{"compound": "La5FeAg2", "space_group": "Pbam", "method": "PBEsol", "ΔHf [eV atom⁻¹]": -0.09}